Crystal & Case & Theory & Remark & Core-level O 1s binding-energy shift (relative to its element's mean in the defect-free film) [eV] \\
\hline
amorphous InGaZnO4 (cooled at 270 K/ps) & O atom (neighbours Ga at 1.86 Å (which has 4 O), In at 2.16 Å (5 O), Zn at 2.18 Å (4 O), In at 2.18 Å (4 O); 2.62 Å from the defect) at an O vacancy holding one H (charge +1; as H on metal; the missing O was bonded to 2 In and 1 Zn; nearest metals Zn at 1.9 Å, In at 2.1 Å, In at 2.3 Å, Ga at 3.2 Å and Ga at 3.3 Å) & r2SCAN ΔSCF & not checked against measurements; a learned potential made the glass; without the cell's charged background, about 0.2 eV higher per unit of positive charge & 0.36 \\